HSE predicts that Gd3ScO in Pm-3m (remark: not the ground state) has an atomic volume of 25 Å³/atom. optB88-vdW gives LaPt4Pd in P-6m2 an atomic volume of 19 Å³/atom. TPSS gives Fe4SiGe3 in #229 an atomic volume of 11 Å³/atom. r²SCAN predicts that PbMg2SiSb4 in #82 has an atomic volume of 33 Å³/atom.